First-principles data

Calculations on Ta3SBr7 [Cm, monoclinic] with r²SCAN+rVV10 yield a ⟨V_Bader⟩(Ta) of 14.0 Å^3, a ⟨V_Bader⟩(S) of 25.2 Å^3 and a ⟨V_Bader⟩(Br) of 29.7 Å^3.
Calculations on La2Ag3Al [Cm] with DFT-r2SCAN yield a ⟨V_Bader⟩(La) of 24.1 Å^3, a ⟨V_Bader⟩(Ag) of 26.1 Å^3 and a ⟨V_Bader⟩(Al) of 19.0 Å^3.
With r²SCAN+rVV10, we obtain for RbSeH·H2O [Cmc21, orthorhombic] a ⟨V_Bader⟩(Rb) of 29.6 Å^3, a ⟨V_Bader⟩(O) of 21.4 Å^3, a ⟨V_Bader⟩(H) of 3.9 Å^3 and a ⟨V_Bader⟩(Se) of 40.2 Å^3.
Calculations on cubic Laves phase LaAl2 [Fd-3m] with DFT-r2SCAN yield a ⟨V_Bader⟩(La) of 23.6 Å^3 and a ⟨V_Bader⟩(Al) of 21.8 Å^3.
With DFT-r2SCAN, we obtain for ZrTi2Ga [P4/mmm, tetragonal] a ⟨V_Bader⟩(Zr) of 18.2 Å^3, a ⟨V_Bader⟩(Ti) of 14.7 Å^3 and a ⟨V_Bader⟩(Ga) of 23.9 Å^3.
With DFT-r2SCAN, we obtain for V2Sb [I4/mmm, tetragonal] a ⟨V_Bader⟩(V) of 12.9 Å^3 and a ⟨V_Bader⟩(Sb) of 28.9 Å^3.
Calculations on La8CoIrPd2 [P2/m, monoclinic] with DFT-r2SCAN yield a ⟨V_Bader⟩(La) of 29.7 Å^3, a ⟨V_Bader⟩(Co) of 28.6 Å^3, a ⟨V_Bader⟩(Ir) of 38.1 Å^3 and a ⟨V_Bader⟩(Pd) of 38.2 Å^3.
Calculations on K5Ce2(SO4)6·H2O [Cc, monoclinic] with r²SCAN+U yield a ⟨V_Bader⟩(K) of 19.3 Å^3, a ⟨V_Bader⟩(Ce) of 15.8 Å^3, a ⟨V_Bader⟩(H) of 2.1 Å^3, a ⟨V_Bader⟩(S) of 3.5 Å^3 and a ⟨V_Bader⟩(O) of 15.9 Å^3.
With DFT-r2SCAN, we obtain for skutterudite ThPt4Ge12 a ⟨V_Bader⟩(Th) of 23.6 Å^3, a ⟨V_Bader⟩(Pt) of 21.7 Å^3 and a ⟨V_Bader⟩(Ge) of 17.5 Å^3.
Calculations on Ti4C2AsSe [P-6m2, hexagonal] with DFT-r2SCAN yield a ⟨V_Bader⟩(Ti) of 9.0 Å^3, a ⟨V_Bader⟩(C) of 14.0 Å^3, a ⟨V_Bader⟩(As) of 21.4 Å^3 and a ⟨V_Bader⟩(Se) of 21.3 Å^3.
Calculations on Ca3Al2Sn4 [C2/m] with DFT-r2SCAN yield a ⟨V_Bader⟩(Ca) of 15.8 Å^3, a ⟨V_Bader⟩(Al) of 15.1 Å^3 and a ⟨V_Bader⟩(Sn) of 41.5 Å^3.
Calculations on ScFeRuP2 [I-4m2] with DFT-r2SCAN yield a ⟨V_Bader⟩(Sc) of 10.8 Å^3, a ⟨V_Bader⟩(Fe) of 11.4 Å^3, a ⟨V_Bader⟩(Ru) of 15.8 Å^3 and a ⟨V_Bader⟩(P) of 15.3 Å^3.
Calculations on TaNb3Mo4 [Pmmm, orthorhombic] with DFT-r2SCAN yield a ⟨V_Bader⟩(Ta) of 15.7 Å^3, a ⟨V_Bader⟩(Nb) of 15.0 Å^3 and a ⟨V_Bader⟩(Mo) of 18.1 Å^3.
With r²SCAN+rVV10, we obtain for C10H24Cl4CuN4S2 [P-1, triclinic] a ⟨V_Bader⟩(N) of 16.2 Å^3, a ⟨V_Bader⟩(H) of 5.4 Å^3, a ⟨V_Bader⟩(Cu) of 11.9 Å^3, a ⟨V_Bader⟩(C) of 7.8 Å^3, a ⟨V_Bader⟩(S) of 25.4 Å^3 and a ⟨V_Bader⟩(Cl) of 29.9 Å^3.
Calculations on NaAgGa2O4 [I-4] with DFT-r2SCAN yield a ⟨V_Bader⟩(Na) of 8.6 Å^3, a ⟨V_Bader⟩(Ag) of 20.4 Å^3, a ⟨V_Bader⟩(Ga) of 8.8 Å^3 and a ⟨V_Bader⟩(O) of 14.9 Å^3.
With DFT-r2SCAN, we obtain for LaGdCu2O2Se2 [P4mm, tetragonal] a ⟨V_Bader⟩(La) of 19.0 Å^3, a ⟨V_Bader⟩(Gd) of 15.8 Å^3, a ⟨V_Bader⟩(Cu) of 13.5 Å^3, a ⟨V_Bader⟩(O) of 12.7 Å^3 and a ⟨V_Bader⟩(Se) of 26.0 Å^3.
Calculations on Ba3Ga4Ge4 [C2/m, monoclinic] with DFT-r2SCAN yield a ⟨V_Bader⟩(Ba) of 27.9 Å^3, a ⟨V_Bader⟩(Ga) of 22.5 Å^3 and a ⟨V_Bader⟩(Ge) of 27.5 Å^3.
Calculations on Ce5Fe2B6 [R-3m, rhombohedral] with DFT-r2SCAN yield a ⟨V_Bader⟩(Ce) of 25.0 Å^3, a ⟨V_Bader⟩(Fe) of 14.4 Å^3 and a ⟨V_Bader⟩(B) of 8.1 Å^3.
With DFT-r2SCAN, we obtain for Hf2ZrNi4As4 [Pm, monoclinic] a ⟨V_Bader⟩(Hf) of 13.5 Å^3, a ⟨V_Bader⟩(Zr) of 13.5 Å^3, a ⟨V_Bader⟩(Ni) of 13.0 Å^3 and a ⟨V_Bader⟩(As) of 20.6 Å^3.
Calculations on Cu3AlTe4 [P-43m] with DFT-r2SCAN yield a ⟨V_Bader⟩(Cu) of 15.8 Å^3, a ⟨V_Bader⟩(Al) of 7.6 Å^3 and a ⟨V_Bader⟩(Te) of 35.8 Å^3.
With r²SCAN+rVV10, we obtain for C11H16O6 [P21, monoclinic] a ⟨V_Bader⟩(C) of 8.2 Å^3, a ⟨V_Bader⟩(H) of 6.0 Å^3 and a ⟨V_Bader⟩(O) of 15.5 Å^3.
Calculations on NaSc3(H2PO3)6(HPO3)2 [P-1, triclinic] with DFT-r2SCAN yield a ⟨V_Bader⟩(Na) of 8.5 Å^3, a ⟨V_Bader⟩(Sc) of 8.3 Å^3, a ⟨V_Bader⟩(H) of 6.5 Å^3, a ⟨V_Bader⟩(P) of 3.8 Å^3 and a ⟨V_Bader⟩(O) of 17.4 Å^3.
Calculations on CoPdPt [Cmcm, orthorhombic] with DFT-r2SCAN yield a ⟨V_Bader⟩(Co) of 9.8 Å^3, a ⟨V_Bader⟩(Pd) of 14.8 Å^3 and a ⟨V_Bader⟩(Pt) of 17.1 Å^3.
With DFT-r2SCAN, we obtain for Ta12WO33 [C2, monoclinic] a ⟨V_Bader⟩(Ta) of 9.4 Å^3, a ⟨V_Bader⟩(W) of 10.7 Å^3 and a ⟨V_Bader⟩(O) of 15.1 Å^3.
Calculations on Cd4GeSe6 [Cc, monoclinic] with r²SCAN+rVV10 yield a ⟨V_Bader⟩(Cd) of 20.8 Å^3, a ⟨V_Bader⟩(Ge) of 14.5 Å^3 and a ⟨V_Bader⟩(Se) of 32.1 Å^3.
Calculations on MgFeVO4 [P41] with r²SCAN+U yield a ⟨V_Bader⟩(Mg) of 5.3 Å^3, a ⟨V_Bader⟩(Fe) of 7.6 Å^3, a ⟨V_Bader⟩(V) of 7.7 Å^3 and a ⟨V_Bader⟩(O) of 13.7 Å^3.
Calculations on Ti3PN [Cmcm, orthorhombic] with DFT-r2SCAN yield a ⟨V_Bader⟩(Ti) of 10.3 Å^3, a ⟨V_Bader⟩(P) of 20.5 Å^3 and a ⟨V_Bader⟩(N) of 11.5 Å^3.
With DFT-r2SCAN, we obtain for Ti9Co2Ru18B8 [P4/mbm] a ⟨V_Bader⟩(Ti) of 9.2 Å^3, a ⟨V_Bader⟩(Co) of 10.8 Å^3, a ⟨V_Bader⟩(Ru) of 16.3 Å^3 and a ⟨V_Bader⟩(B) of 7.4 Å^3.
With DFT-r2SCAN, we obtain for PdPtAg2 [P63/mmc, hexagonal] a ⟨V_Bader⟩(Pd) of 16.1 Å^3, a ⟨V_Bader⟩(Pt) of 17.6 Å^3 and a ⟨V_Bader⟩(Ag) of 15.1 Å^3.
With DFT-r2SCAN, we obtain for Mg4RhPt3 [I4/mmm] a ⟨V_Bader⟩(Mg) of 5.0 Å^3, a ⟨V_Bader⟩(Rh) of 23.0 Å^3 and a ⟨V_Bader⟩(Pt) of 26.1 Å^3.
With r²SCAN+rVV10, we obtain for C13H9NO3 [P-1] a ⟨V_Bader⟩(C) of 10.0 Å^3, a ⟨V_Bader⟩(H) of 6.0 Å^3, a ⟨V_Bader⟩(O) of 17.3 Å^3 and a ⟨V_Bader⟩(N) of 10.7 Å^3.
Calculations on ScRhPdPt [Pmmm, orthorhombic] with DFT-r2SCAN yield a ⟨V_Bader⟩(Sc) of 9.4 Å^3, a ⟨V_Bader⟩(Rh) of 16.7 Å^3, a ⟨V_Bader⟩(Pd) of 16.3 Å^3 and a ⟨V_Bader⟩(Pt) of 19.2 Å^3.